Simulation summary

According to BLYP, VTiGe (#189) has a density of states N(E) averaged over approximately EF ± 0.2 eV of 0.846 states/eV per atom.
According to r2SCAN, Pb5Te3SSe (Cm) (remark: doubtful) has a hole eff. mass (directional harmonic avg.) of 0.171 m0.
At the r2SCAN+D3(BJ)-ATM level, Zn2Hg2SSe2Te (#25) shows a V/N of 26 Å3/atom.
At the PBEsol level, KAgCu2Br4 (#23) shows a transverse acoustic velocity vT in polycrystalline form of 1.071 km s⁻¹ and a Debye characteristic temperature from elastic data of 118.6 K.